Q: What does ωB97M-V//ωB97X-D3(BJ) give for electron-impact cracking of SiF2(OSiH3) gas to SiF(OSiH3)⁺ + F + 2e⁻ (remark: not checked against measurements)?
A: The thermochemical threshold at 0 K is 13.89 eV.

Task: estimate the harmonic transition-state theory on rev-vdW-DF2 result for the reaction Ti(N(CH3)2)Cp(NH)* → TiCp(NH)* + N(CH3)2* on N/Ti-terminated TiN(100) (remark: this method missed its lab check on barriers).
Answer: log₁₀ of the forward rate constant kf (s⁻¹) at 200 °C -5.1, log₁₀ of the forward rate constant kf (s⁻¹) at 300 °C -1.8, log₁₀ of the forward rate constant kf (s⁻¹) at 400 °C 0.5 and log10 of the reverse rate coefficient in s⁻¹ per surface site at 300 °C, for unit coverages of the reacting species 7.2